DFT results

Compound; System; Functional; Remark; Result
amorphous HfO2 surface with an OH density of 6.7 nm⁻²; "reaction [C4H9S]* + GaMe3 → Me* + [C4H9S]GaMe2 (GaMe3 = trimethylgallium) at a full inhibitor layer of butanethiol (bound by BuSH + OH* → C4H9S* + H2O; 3.3 per nm²), less one molecule per cell,, at a gas pressure of 10 Pa, in a 1.19 nm² simulation cell"; transition-state theory on optB88-vdW//r2SCAN+rVV10; "not checked against measurements; no saddle was found; one patch of a glass that a learned potential made; the products lie above the transition state; with estimated vibrations"; "log10 of the net turnover frequency in s⁻¹ at 150 °C, neglecting competing reactions -16.0; log10 of the net turnover frequency in s⁻¹ at 250 °C, neglecting competing reactions -11.8; log10 of the net turnover frequency in s⁻¹ at 350 °C, neglecting competing reactions -9.0"
bare Cu(100) slab; "reaction Ru(tmm)(CO)3 → Ru(tmm)(CO)2* + CO* (Ru(tmm)(CO)3 = tricarbonyl(trimethylenemethane)ruthenium) at a full inhibitor layer of aniline (bound by aniline → C6H6N* + ½ H2; 3.9 per nm²), at a gas pressure of 10 Pa, in a 1.01 nm² simulation cell"; transition-state theory on r2SCAN+rVV10; "not checked against measurements; a surface atom is drawn up, over an unknown barrier; from a constrained structure, not a true saddle; the product can fall back, so it assumes a further step that takes 1 s; with estimated vibrations"; "log10 of the net turnover frequency in s⁻¹ at 150 °C, neglecting competing reactions -35.9; log10 of the net turnover frequency in s⁻¹ at 250 °C, neglecting competing reactions -31.6; log10 of the net turnover frequency in s⁻¹ at 350 °C, neglecting competing reactions -28.5"
clean TiN(100); "reaction NiCp2 → Ni(C5H5)* + C5H5* (NiCp2 = bis(cyclopentadienyl)nickel) at a full inhibitor layer of butanethiol (bound by BuSH → C4H9S* + ½ H2; 5.6 per nm²), less one molecule per cell,, at a gas pressure of 10 Pa, in a 1.78 nm² simulation cell"; transition-state theory on r2SCAN+rVV10; "not checked against measurements; from a constrained structure, not a true saddle; the final products' energy is unknown; the inhibitors move aside, over an unknown barrier; the reference layer relaxed to a lower form; with estimated vibrations"; "log10 of the net turnover frequency in s⁻¹ at 150 °C, neglecting competing reactions -46.7; log10 of the net turnover frequency in s⁻¹ at 250 °C, neglecting competing reactions -37.8; log10 of the net turnover frequency in s⁻¹ at 350 °C, neglecting competing reactions -31.6"
bare Ru(10-10) slab; "reaction MoCl5 → MoCl4* + Cl* at a full inhibitor layer of (dimethylamino)trimethylsilane (bound by SiMe3(NMe2) → SiC5H14N* + ½ H2; 2.2 per nm²), less one molecule per cell,, at a gas pressure of 10 Pa, in a 0.92 nm² simulation cell"; transition-state theory on rev-vdW-DF2//r2SCAN+rVV10; "not checked against measurements; its electronic state is in doubt; r2SCAN+rVV10's magnetism here may be an artefact; the product can fall back, so it assumes a further step that takes 1 s; with estimated vibrations"; "log10 of the net turnover frequency in s⁻¹ at 250 °C, neglecting competing reactions 1.0; log10 of the net turnover frequency in s⁻¹ at 400 °C, neglecting competing reactions 0.9; log10 of the net turnover frequency in s⁻¹ at 550 °C, neglecting competing reactions 0.8"
amorphous SiO2 surface with an OH density of 4.1 nm⁻²; "reaction O-H* + Ru(EtCp)(NC4H4) → O-Ru(EtCp)* + pyrrole (Ru(EtCp)(NC4H4) = (ethylcyclopentadienyl)(pyrrolyl)ruthenium) at a full inhibitor layer of (dimethylamino)trimethylsilane (bound by SiMe3(NMe2) + H* → SiC3H9* + C2H7N; 2.8 per nm²), less one molecule per cell,, at a gas pressure of 10 Pa, in a 1.45 nm² simulation cell"; transition-state theory on r2SCAN+rVV10; "not checked against measurements; from a constrained structure, not a true saddle; one patch of a glass that a learned potential made; the slab has a lower form; the top may be a constrained point on the way into the layer; with estimated vibrations"; "log10 of the net turnover frequency in s⁻¹ at 150 °C, neglecting competing reactions -9.2; log10 of the net turnover frequency in s⁻¹ at 250 °C, neglecting competing reactions -6.8; log10 of the net turnover frequency in s⁻¹ at 350 °C, neglecting competing reactions -5.6"
amorphous Al2O3 surface with an OH density of 7.2 nm⁻²; "reaction WOCl4 → WOCl3* + Cl* at a full inhibitor layer of aniline (bound by aniline + OH* → C6H6N* + H2O; 4.5 per nm²), at a gas pressure of 10 Pa, in a 1.11 nm² simulation cell"; transition-state theory on optB88-vdW//r2SCAN+rVV10; "not checked against measurements; from a constrained structure, not a true saddle; one patch of a glass that a learned potential made; the final products' energy is unknown; the slab has a lower form; with estimated vibrations"; "log10 of the net turnover frequency in s⁻¹ at 250 °C, neglecting competing reactions -39.2; log10 of the net turnover frequency in s⁻¹ at 400 °C, neglecting competing reactions -30.9; log10 of the net turnover frequency in s⁻¹ at 550 °C, neglecting competing reactions -25.5"
bare W(110) slab; "reaction C5H14NSi* → CH2* + C4H12NSi* at a full inhibitor layer of (dimethylamino)trimethylsilane (bound by SiMe3(NMe2) → SiC5H14N* + ½ H2; 2.0 per nm²), supercell area of 1.48 nm²"; transition-state theory on r2SCAN+rVV10; "this method missed its lab check on layers' densities and losses; faster ways of decomposing weren't searched; the product can fall back, so it assumes a further step that takes 1 s; the products may lie far above their lowest places; with estimated vibrations"; "log10 of the net turnover frequency in s⁻¹ at 150 °C, neglecting competing reactions 3.1; log10 of the net turnover frequency in s⁻¹ at 250 °C, neglecting competing reactions 2.3; log10 of the net turnover frequency in s⁻¹ at 350 °C, neglecting competing reactions 1.8; log10 of the net turnover frequency in s⁻¹ at 450 °C, neglecting competing reactions 1.4"
bare cubic TaN(100), distorted; "reaction Ru(dmbd)(CO)3 → RuC9H10O3* (in which its C bonds to the surface's N; Ru(dmbd)(CO)3 = tricarbonyl(2,3-dimethylbutadiene)ruthenium), 1.54 nm² cell, gas at 10 Pa"; transition-state theory on r2SCAN+rVV10; "this method missed its lab check on sticking probabilities; a structure isn't fully relaxed; includes a rearrangement of the surface; its electronic state is in doubt; the adsorbed molecule has a nearly broken bond; the ideal slab's distortion is peculiar to this cell; the product can fall back, so it assumes a further step that takes 1 s; with estimated vibrations"; "log10 of the net turnover frequency in s⁻¹ at 150 °C, neglecting competing reactions -7.0; log10 of the net turnover frequency in s⁻¹ at 250 °C, neglecting competing reactions -5.5; log10 of the net turnover frequency in s⁻¹ at 350 °C, neglecting competing reactions -4.5; log10 of the net turnover frequency in s⁻¹ at 450 °C, neglecting competing reactions -3.8"